PBEsol gives CaLi4As2 (C2/m, no. 12) (lattice parameters set to CaLi4P2 values) an average nearest-neighbor distance of 2.551 Å and a mean distance d_avg of the 10 nearest atoms from the As site of 2.707 Å.
MACE-MPA-0 (machine-learned potential) predicts that TaMoFe4 (P-3m1) (+2.4% biaxial strain in the (0001) plane) has a ΔE vs. the undeformed cell of 12.48 meV per atom and a mean biaxial stress (tension positive) of 6.242 GPa.
r2SCAN+rVV10 predicts that Sr4Al5La (P4/mmm, no. 123) has a density of states within about 0.2 eV of the Fermi energy of 0.521 states/eV per atom.
PET-OMat-S (machine-learned potential) gives In2GeS4 (I-4m2) (at 8 GPa) an atomic volume of 19.8 Å^3/atom.
rVV10 predicts that C10H10O2S2 (C2/c, no. 15) (+1.5% (010) biaxial strain, out-of-plane dimension fixed) has a calculated band gap of 3.38 eV.
PBEsol predicts that VRu2TiN4 (P3m1, no. 156) has a calculated band gap of 0.00 eV.
SevenNet-l3i5 (machine-learned potential) gives Ba2SrBr6 (P-62m, no. 189) (remark: without LO-TO splitting) a highest Γ-point phonon frequency of 135 cm⁻¹.
SevenNet-0 (machine-learned potential) predicts that MnRh2Pd6 (C2/m, no. 12) (remark: not the ground state) has a formation energy of -0.02 eV atom⁻¹.
r²SCAN predicts that Na2SrSe2 (P-3m1, no. 164) (under biaxial strain of +1% in the (11-20) plane) has a calculated band gap of 2.98 eV.
r²SCAN gives PbMgSSe (R-3m) a me* of 0.36 mₑ.
LDA predicts that AgCuIn (P-6m2) has a density of states within about 0.4 eV of the Fermi energy of 0.250 states/eV per atom.
r²SCAN predicts that K2In2S3Te (C2, no. 5) (under biaxial strain of +2% in the (010) plane) has a calculated direct band gap of 2.252 eV.